* monoclinic HfO2(001) hydroxylated to 7.6 bridged OH groups/nm², adsorbed product of the step O-H* + Ta(NtBu)(NEt2)3 → O-Ta(NtBu)(NEt2)2* + HNEt2, adsorbate coverage of 0.95 per nm²: r2SCAN on r2SCAN+rVV10 geometries (remark: the product may have lower forms) shift of the vacuum level by the adsorbate (relative to the adsorbate-free surface) -0.50 eV